At the r2SCAN level, Li2Pt3SN8 (space group #166) shows a density of electronic states g(E) within roughly 0.4 eV on either side of the Fermi level of 0.544 states/eV per atom.

According to revPBE, C substituting for N (next to 6 Ti) in HfZr2Ti2N5 (space group R-3m) (20% C) has a density of electronic states g(E) within roughly 0.4 eV on either side of the Fermi level of 0.322 states/eV per atom.

According to r2SCAN, Ta6Ni16Si7 G phase has a density of electronic states g(E) within roughly 0.4 eV on either side of the Fermi level of 0.574 states/eV per atom.

At the r2SCAN level, a scandium dopant on a hafnium site (6-fold site) in Hf3Ge2 (space group #127) (1 out of 18) shows a density of electronic states g(E) within roughly 0.4 eV on either side of the Fermi level of 0.592 states/eV per atom.

At the r2SCAN level, a copper dopant on a silicon site (next to 3 Ni and 6 Pd) in PdNiSi (space group #157) (1 out of 9) shows a density of electronic states g(E) within roughly 0.4 eV on either side of the Fermi level of 0.365 states/eV per atom.

According to SCAN, a neutral vacancy on the carbon sublattice (site 4 of 5) in TiHf3NbC5 (space group #8) (calculated in a cell of 30 atoms) has a density of electronic states g(E) within roughly 0.4 eV on either side of the Fermi level of 0.231 states/eV per atom.

At the PBE level, Ga substituting for Li in LiIn2 (space group P-3m1) (25% Ga) (remark: doubtful: the k-mesh, or the interpolation on it, may be too coarse) shows a density of electronic states g(E) within roughly 0.4 eV on either side of the Fermi level of 0.434 states/eV per atom.

According to LAK, YTiSi (space group #129) has a density of electronic states g(E) within roughly 0.4 eV on either side of the Fermi level of 0.896 states/eV per atom.

According to PBEsol, an antimony dopant on a germanium site (site 4 of 4) in ordered PtGe0.5Si0.5 (space group #6) (1 out of 8) has a density of electronic states g(E) within roughly 0.4 eV on either side of the Fermi level of 0.295 states/eV per atom.

According to LDA, an iron dopant on a platinum site in PtNiSi2 (space group #31) (25% Fe doping) has a density of electronic states g(E) within roughly 0.4 eV on either side of the Fermi level of 0.315 states/eV per atom.

According to PBEsol, TiVNb2O8 (space group #21) has a density of electronic states g(E) within roughly 0.4 eV on either side of the Fermi level of 0.462 states/eV per atom, a spin polarisation in the vicinity of the Fermi level of 61.88 %, a largest local spin magnetic moment μ_spin of 1.893 Bohr magnetons and an energy relative to the composition-weighted average of VNbO4 and TiNbO4 in their I-4m2 forms of -13.08 meV atom⁻¹.

According to r2SCAN, RuCoNi2Si8 (space group #123) has a density of electronic states g(E) within roughly 0.4 eV on either side of the Fermi level of 0.281 states/eV per atom.

At the PBEsol level, Ni3Fe (space group I4/mmm) shows a density of electronic states g(E) within roughly 0.4 eV on either side of the Fermi level of 0.986 states/eV per atom, a spin polarisation in the vicinity of the Fermi level of -52.78 % and a largest local spin magnetic moment μ_spin of 2.742 Bohr magnetons. When Fe0.25Ni0.75 (Pm-3m) is measured, the ordered moment is 3.1 μB (single crystal, for Fe, 300 K, atomically ordered, neutron scattering).

At the PBEsol level, NiPt15 (space group #229) shows a density of electronic states g(E) within roughly 0.4 eV on either side of the Fermi level of 1.595 states/eV per atom.

According to MS2, a neutral vacancy on the silicon sublattice in WGeSi (space group #107) (calculated in a cell of 27 atoms) has a density of electronic states g(E) within roughly 0.4 eV on either side of the Fermi level of 0.348 states/eV per atom.

At the PBEsol level, Zr3WRu2Si3 (space group Amm2) shows a density of electronic states g(E) within roughly 0.4 eV on either side of the Fermi level of 0.391 states/eV per atom.

At the PBEsol+D3(BJ) level, an antimony dopant on a silicon site (site 1 of 4) in Sn2Si4C5Ge (space group #8) (1 out of 12) shows a density of electronic states g(E) within roughly 0.4 eV on either side of the Fermi level of 0.115 states/eV per atom.

At the PBEsol level, the (10-10) surface of WN (space group P63mc) (5.0 Å film) (remark: doubtful) shows a density of electronic states g(E) within roughly 0.4 eV on either side of the Fermi level of 0.800 states/eV per atom.

According to LDA, Ti3VAl2C2 (space group #156) has a density of electronic states g(E) within roughly 0.4 eV on either side of the Fermi level of 0.465 states/eV per atom.

According to PBEsol, a neutral vacancy on the carbon sublattice (next to 3 Ge and 1 Si) in Si2CGe (space group #6) (calculated in a cell of 32 atoms) has a density of electronic states g(E) within roughly 0.4 eV on either side of the Fermi level of 0.160 states/eV per atom.

At the PBEsol level, a neutral vacancy on the nitrogen sublattice (site 3 of 3) in Ga3AlN3P (space group #156) (calculated in a cell of 32 atoms) shows a density of electronic states g(E) within roughly 0.4 eV on either side of the Fermi level of 0.119 states/eV per atom.

According to r2SCAN, an aluminum dopant on a silicon site (next to 3 Ge, 2 Si and 5 W) in W3GeSi5 (space group #42) (1 out of 15) has a density of electronic states g(E) within roughly 0.4 eV on either side of the Fermi level of 0.160 states/eV per atom.

According to PBE, a neutral vacancy on the silicon sublattice (site 2 of 4) in CSi7 (space group #115) (calculated in a cell of 32 atoms) (remark: doubtful) has a density of electronic states g(E) within roughly 0.4 eV on either side of the Fermi level of 0.153 states/eV per atom.

At the PBEsol level, a copper dopant on a nickel site (next to 4 Co, 4 Ni and 4 Pt) in Ni4Co3Pt (space group #123) (6.25% Cu doping) shows a density of electronic states g(E) within roughly 0.4 eV on either side of the Fermi level of 1.229 states/eV per atom, a spin polarisation in the vicinity of the Fermi level of -63.31 %, a total magnetization of the cell of 30.64 Bohr magnetons and a largest local spin magnetic moment μ_spin of 1.728 Bohr magnetons.